First-principles data

crystal	symmetry	case	method	remark	substitution energy [eV]
ZnAlPS	R3m	B substituting for Zn, 1 in 16	r2SCAN+SOC	doubtful	3.8
rhombohedral GaS	R-3m, #166	Co_S, 1 in 14	DFT-LDA	doubtful: it includes the strain energy of another functional's geometry	4.3